Within GLLB-SC, SnPbHf2O6 (Amm2) (+2% equibiaxial strain in (010)) is found to have a conduction-band effective mass of 0.40 m_e.